Simulation summary

clean a-HfO₂, etch step *Hf + *OH + HF(g) → *Hf-F + H2O(g) (HF turning OH into H2O; once the site has reacted with 1 HF), 1.19 nm² surface cell | r²SCAN+rVV10 (remark: not checked against measurements; a higher saddle may lie on the way; one patch of a glass that a learned potential made) | E_a,overall (largest rise from any state to a later one, incl. desorption): 0.52 eV
outward migration of hydrogen at Mo(100), initial state: most stable subsurface site down to 2.15 Å, final state: most stable surface site, 1.3 H atoms nm⁻² | RPBE on rescaled rev-vdW-DF2 geometries (remark: the same calculation in rev-vdW-DF2 missed its lab check) | E_a (overall, without ZPE): 0.13 eV